First-principles data

1. gaseous InMe(PH3), name: methyl(phosphine)indium: G0W0@ωB97X-D3(BJ)//ωB97X-D3(BJ) (remark: not checked against measurements) ionization energy of occupied level 2, counted from the highest, degenerate levels grouped 10.2 eV, ionization energy of occupied level 3, counted from the highest, degenerate levels grouped 12.1 eV, ionization energy of occupied level 4, counted from the highest, degenerate levels grouped 13.0 eV, ionization energy of occupied level 5, counted from the highest, degenerate levels grouped 14.3 eV, ionization energy of occupied level 6, counted from the highest, degenerate levels grouped 20.8 eV, ionization energy of occupied level 7, counted from the highest, degenerate levels grouped 21.4 eV
2. gaseous Te(NH2)(NEt2), name: amido(diethylamido)tellurium: G0W0@ωB97X-D3(BJ)//ωB97X-D3(BJ) (remark: not checked against measurements) ionization energy of occupied level 2, counted from the highest, degenerate levels grouped 8.5 eV, ionization energy of occupied level 3, counted from the highest, degenerate levels grouped 10.1 eV, ionization energy of occupied level 4, counted from the highest, degenerate levels grouped 11.1 eV, ionization energy of occupied level 5, counted from the highest, degenerate levels grouped 12.2 eV, ionization energy of occupied level 6, counted from the highest, degenerate levels grouped 12.8 eV, ionization energy of occupied level 7, counted from the highest, degenerate levels grouped 13.1 eV
3. gaseous SbH2(tBu), name: (tert-butyl)dihydridoantimony: G0W0@ωB97X-D3(BJ)//ωB97X-D3(BJ) (remark: not checked against measurements) ionization energy of occupied level 2, counted from the highest, degenerate levels grouped 10.3 eV, ionization energy of occupied level 3, counted from the highest, degenerate levels grouped 11.7 eV, ionization energy of occupied level 4, counted from the highest, degenerate levels grouped 12.0 eV, ionization energy of occupied level 5, counted from the highest, degenerate levels grouped 13.3 eV, ionization energy of occupied level 6, counted from the highest, degenerate levels grouped 13.9 eV, ionization energy of occupied level 7, counted from the highest, degenerate levels grouped 15.2 eV
4. gaseous InCl2(OSiMe3), name: dichloro(trimethylsiloxo)indium: G0W0@ωB97X-D3(BJ)//ωB97X-D3(BJ) (remark: not checked against measurements) ionization energy of occupied level 2, counted from the highest, degenerate levels grouped 11.9 eV, ionization energy of occupied level 3, counted from the highest, degenerate levels grouped 12.1 eV, ionization energy of occupied level 4, counted from the highest, degenerate levels grouped 12.2 eV, ionization energy of occupied level 5, counted from the highest, degenerate levels grouped 12.5 eV, ionization energy of occupied level 6, counted from the highest, degenerate levels grouped 13.1 eV, ionization energy of occupied level 7, counted from the highest, degenerate levels grouped 13.7 eV
5. gaseous Al(hfac), name: (hexafluoroacetylacetonato)aluminium: G0W0@ωB97X-D3(BJ)//ωB97X-D3(BJ) (remark: not checked against measurements) ionization energy of occupied level 2, counted from the highest, degenerate levels grouped 10.7 eV, ionization energy of occupied level 3, counted from the highest, degenerate levels grouped 11.8 eV, ionization energy of occupied level 4, counted from the highest, degenerate levels grouped 13.4 eV, ionization energy of occupied level 5, counted from the highest, degenerate levels grouped 14.7 eV, ionization energy of occupied level 6, counted from the highest, degenerate levels grouped 15.5 eV, ionization energy of occupied level 7, counted from the highest, degenerate levels grouped 15.9 eV
6. gaseous GaMe2(SiMe3), name: dimethyl(trimethylsilyl)gallium: G0W0@ωB97X-D3(BJ)//ωB97X-D3(BJ) (remark: not checked against measurements) ionization energy of occupied level 2, counted from the highest, degenerate levels grouped 9.6 eV, ionization energy of occupied level 3, counted from the highest, degenerate levels grouped 10.8 eV, ionization energy of occupied level 4, counted from the highest, degenerate levels grouped 13.2 eV, ionization energy of occupied level 5, counted from the highest, degenerate levels grouped 13.5 eV, ionization energy of occupied level 6, counted from the highest, degenerate levels grouped 13.8 eV, ionization energy of occupied level 7, counted from the highest, degenerate levels grouped 14.2 eV
7. gaseous SnF4(SMe2), name: (dimethyl sulfide)tetrafluorotin: G0W0@ωB97X-D3(BJ)//ωB97X-D3(BJ) (remark: not checked against measurements) ionization energy of occupied level 2, counted from the highest, degenerate levels grouped 13.1 eV, ionization energy of occupied level 3, counted from the highest, degenerate levels grouped 14.0 eV, ionization energy of occupied level 4, counted from the highest, degenerate levels grouped 14.4 eV, ionization energy of occupied level 5, counted from the highest, degenerate levels grouped 14.5 eV, ionization energy of occupied level 6, counted from the highest, degenerate levels grouped 14.6 eV, ionization energy of occupied level 7, counted from the highest, degenerate levels grouped 15.4 eV
8. gaseous InCl2(OPh), name: dichloro(phenoxo)indium: G0W0@ωB97X-D3(BJ)//ωB97X-D3(BJ) (remark: not checked against measurements) ionization energy of occupied level 2, counted from the highest, degenerate levels grouped 9.4 eV, ionization energy of occupied level 3, counted from the highest, degenerate levels grouped 11.2 eV, ionization energy of occupied level 4, counted from the highest, degenerate levels grouped 12.0 eV, ionization energy of occupied level 5, counted from the highest, degenerate levels grouped 12.2 eV, ionization energy of occupied level 6, counted from the highest, degenerate levels grouped 12.8 eV, ionization energy of occupied level 7, counted from the highest, degenerate levels grouped 12.9 eV
9. gaseous SnHBr3, name: tribromohydridotin: G0W0@ωB97X-D3(BJ)//ωB97X-D3(BJ) (remark: not checked against measurements) ionization energy of occupied level 2, counted from the highest, degenerate levels grouped 11.2 eV, ionization energy of occupied level 3, counted from the highest, degenerate levels grouped 11.5 eV, ionization energy of occupied level 4, counted from the highest, degenerate levels grouped 13.0 eV, ionization energy of occupied level 5, counted from the highest, degenerate levels grouped 13.4 eV, ionization energy of occupied level 6, counted from the highest, degenerate levels grouped 17.3 eV, ionization energy of occupied level 7, counted from the highest, degenerate levels grouped 24.3 eV
10. gaseous LiBr, name: lithium bromide: G0W0@ωB97X-D3(BJ)//ωB97X-D3(BJ) (remark: not checked against measurements) ionization energy of occupied level 2, counted from the highest, degenerate levels grouped 10.0 eV, ionization energy of occupied level 3, counted from the highest, degenerate levels grouped 22.0 eV
11. gaseous SnHEt3, name: triethylhydridotin: G0W0@ωB97X-D3(BJ)//ωB97X-D3(BJ) (remark: not checked against measurements) ionization energy of occupied level 2, counted from the highest, degenerate levels grouped 10.4 eV, ionization energy of occupied level 3, counted from the highest, degenerate levels grouped 12.5 eV, ionization energy of occupied level 4, counted from the highest, degenerate levels grouped 12.9 eV, ionization energy of occupied level 5, counted from the highest, degenerate levels grouped 13.7 eV, ionization energy of occupied level 6, counted from the highest, degenerate levels grouped 14.5 eV, ionization energy of occupied level 7, counted from the highest, degenerate levels grouped 15.1 eV
12. gaseous AlH(OMe)2, name: hydridodimethoxoaluminium: G0W0@ωB97X-D3(BJ)//ωB97X-D3(BJ) (remark: not checked against measurements) ionization energy of occupied level 2, counted from the highest, degenerate levels grouped 11.2 eV, ionization energy of occupied level 3, counted from the highest, degenerate levels grouped 12.7 eV, ionization energy of occupied level 4, counted from the highest, degenerate levels grouped 15.2 eV, ionization energy of occupied level 5, counted from the highest, degenerate levels grouped 15.5 eV, ionization energy of occupied level 6, counted from the highest, degenerate levels grouped 15.6 eV, ionization energy of occupied level 7, counted from the highest, degenerate levels grouped 15.9 eV
13. gaseous TeH(NCO), name: hydrido(isocyanato)tellurium: G0W0@ωB97X-D3(BJ)//ωB97X-D3(BJ) (remark: not checked against measurements) ionization energy of occupied level 2, counted from the highest, degenerate levels grouped 11.2 eV, ionization energy of occupied level 3, counted from the highest, degenerate levels grouped 11.8 eV, ionization energy of occupied level 4, counted from the highest, degenerate levels grouped 13.4 eV, ionization energy of occupied level 5, counted from the highest, degenerate levels grouped 15.6 eV, ionization energy of occupied level 6, counted from the highest, degenerate levels grouped 15.9 eV, ionization energy of occupied level 7, counted from the highest, degenerate levels grouped 16.2 eV
14. gaseous SnCl2(NMe3), name: dichloro(trimethylamine)tin: G0W0@ωB97X-D3(BJ)//ωB97X-D3(BJ) (remark: not checked against measurements) ionization energy of occupied level 2, counted from the highest, degenerate levels grouped 10.5 eV, ionization energy of occupied level 3, counted from the highest, degenerate levels grouped 10.7 eV, ionization energy of occupied level 4, counted from the highest, degenerate levels grouped 10.8 eV, ionization energy of occupied level 5, counted from the highest, degenerate levels grouped 11.2 eV, ionization energy of occupied level 6, counted from the highest, degenerate levels grouped 11.5 eV, ionization energy of occupied level 7, counted from the highest, degenerate levels grouped 12.0 eV
15. gaseous GaCl2(NC4H8), name: dichloro(pyrrolidino)gallium: G0W0@ωB97X-D3(BJ)//ωB97X-D3(BJ) (remark: not checked against measurements) ionization energy of occupied level 2, counted from the highest, degenerate levels grouped 11.7 eV, ionization energy of occupied level 3, counted from the highest, degenerate levels grouped 11.7 eV, ionization energy of occupied level 4, counted from the highest, degenerate levels grouped 12.1 eV, ionization energy of occupied level 5, counted from the highest, degenerate levels grouped 12.3 eV, ionization energy of occupied level 6, counted from the highest, degenerate levels grouped 12.3 eV, ionization energy of occupied level 7, counted from the highest, degenerate levels grouped 12.5 eV
16. gaseous SnCl3(dmae), name: trichloro(2-dimethylaminoethoxo)tin: G0W0@ωB97X-D3(BJ)//ωB97X-D3(BJ) (remark: not checked against measurements) ionization energy of occupied level 2, counted from the highest, degenerate levels grouped 10.9 eV, ionization energy of occupied level 3, counted from the highest, degenerate levels grouped 10.9 eV, ionization energy of occupied level 4, counted from the highest, degenerate levels grouped 11.3 eV, ionization energy of occupied level 5, counted from the highest, degenerate levels grouped 11.6 eV, ionization energy of occupied level 6, counted from the highest, degenerate levels grouped 11.8 eV, ionization energy of occupied level 7, counted from the highest, degenerate levels grouped 12.1 eV
17. gaseous SnF3I, name: trifluoroiodotin: G0W0@ωB97X-D3(BJ)//ωB97X-D3(BJ) (remark: not checked against measurements) ionization energy of occupied level 2, counted from the highest, degenerate levels grouped 13.4 eV, ionization energy of occupied level 3, counted from the highest, degenerate levels grouped 15.0 eV, ionization energy of occupied level 4, counted from the highest, degenerate levels grouped 15.3 eV, ionization energy of occupied level 5, counted from the highest, degenerate levels grouped 15.8 eV, ionization energy of occupied level 6, counted from the highest, degenerate levels grouped 16.3 eV, ionization energy of occupied level 7, counted from the highest, degenerate levels grouped 18.7 eV
18. gaseous SbMe2(OSiMe3), name: dimethyl(trimethylsiloxo)antimony: G0W0@ωB97X-D3(BJ)//ωB97X-D3(BJ) (remark: not checked against measurements) ionization energy of occupied level 2, counted from the highest, degenerate levels grouped 10.0 eV, ionization energy of occupied level 3, counted from the highest, degenerate levels grouped 10.5 eV, ionization energy of occupied level 4, counted from the highest, degenerate levels grouped 10.8 eV, ionization energy of occupied level 5, counted from the highest, degenerate levels grouped 12.2 eV, ionization energy of occupied level 6, counted from the highest, degenerate levels grouped 12.5 eV, ionization energy of occupied level 7, counted from the highest, degenerate levels grouped 13.4 eV
19. gaseous SnCl2(C2H4), name: dichloro(ethylene)tin: G0W0@ωB97X-D3(BJ)//ωB97X-D3(BJ) (remark: not checked against measurements) ionization energy of occupied level 2, counted from the highest, degenerate levels grouped 11.0 eV, ionization energy of occupied level 3, counted from the highest, degenerate levels grouped 11.2 eV, ionization energy of occupied level 4, counted from the highest, degenerate levels grouped 11.8 eV, ionization energy of occupied level 5, counted from the highest, degenerate levels grouped 12.3 eV, ionization energy of occupied level 6, counted from the highest, degenerate levels grouped 12.4 eV, ionization energy of occupied level 7, counted from the highest, degenerate levels grouped 14.0 eV
20. gaseous Zn(OH)(iPr-amd), name: (N,N'-diisopropylacetamidinato)(hydroxo)zinc: G0W0@ωB97X-D3(BJ)//ωB97X-D3(BJ) (remark: not checked against measurements) ionization energy of occupied level 2, counted from the highest, degenerate levels grouped 10.0 eV, ionization energy of occupied level 3, counted from the highest, degenerate levels grouped 10.1 eV, ionization energy of occupied level 4, counted from the highest, degenerate levels grouped 10.3 eV, ionization energy of occupied level 5, counted from the highest, degenerate levels grouped 11.4 eV, ionization energy of occupied level 6, counted from the highest, degenerate levels grouped 11.4 eV, ionization energy of occupied level 7, counted from the highest, degenerate levels grouped 12.2 eV
21. gaseous GaH3(SMe2), name: (dimethyl sulfide)trihydridogallium: G0W0@ωB97X-D3(BJ)//ωB97X-D3(BJ) (remark: not checked against measurements) ionization energy of occupied level 2, counted from the highest, degenerate levels grouped 10.2 eV, ionization energy of occupied level 3, counted from the highest, degenerate levels grouped 12.3 eV, ionization energy of occupied level 4, counted from the highest, degenerate levels grouped 13.8 eV, ionization energy of occupied level 5, counted from the highest, degenerate levels grouped 14.6 eV, ionization energy of occupied level 6, counted from the highest, degenerate levels grouped 15.2 eV, ionization energy of occupied level 7, counted from the highest, degenerate levels grouped 15.6 eV
22. gaseous InCl2(OtBu), name: (tert-butoxo)dichloroindium: G0W0@ωB97X-D3(BJ)//ωB97X-D3(BJ) (remark: not checked against measurements) ionization energy of occupied level 2, counted from the highest, degenerate levels grouped 11.7 eV, ionization energy of occupied level 3, counted from the highest, degenerate levels grouped 11.9 eV, ionization energy of occupied level 4, counted from the highest, degenerate levels grouped 12.2 eV, ionization energy of occupied level 5, counted from the highest, degenerate levels grouped 12.6 eV, ionization energy of occupied level 6, counted from the highest, degenerate levels grouped 12.8 eV, ionization energy of occupied level 7, counted from the highest, degenerate levels grouped 13.3 eV
23. gaseous Al(OEt), name: ethoxoaluminium: G0W0@ωB97X-D3(BJ)//ωB97X-D3(BJ) (remark: not checked against measurements) ionization energy of occupied level 2, counted from the highest, degenerate levels grouped 10.8 eV, ionization energy of occupied level 3, counted from the highest, degenerate levels grouped 13.5 eV, ionization energy of occupied level 4, counted from the highest, degenerate levels grouped 13.8 eV, ionization energy of occupied level 5, counted from the highest, degenerate levels grouped 14.7 eV, ionization energy of occupied level 6, counted from the highest, degenerate levels grouped 16.2 eV, ionization energy of occupied level 7, counted from the highest, degenerate levels grouped 16.6 eV
24. gaseous ZnBrI, name: bromoiodozinc: G0W0@ωB97X-D3(BJ)//ωB97X-D3(BJ) (remark: not checked against measurements) ionization energy of occupied level 2, counted from the highest, degenerate levels grouped 11.1 eV, ionization energy of occupied level 3, counted from the highest, degenerate levels grouped 11.6 eV, ionization energy of occupied level 4, counted from the highest, degenerate levels grouped 13.1 eV, ionization energy of occupied level 5, counted from the highest, degenerate levels grouped 18.5 eV, ionization energy of occupied level 6, counted from the highest, degenerate levels grouped 18.7 eV, ionization energy of occupied level 7, counted from the highest, degenerate levels grouped 21.4 eV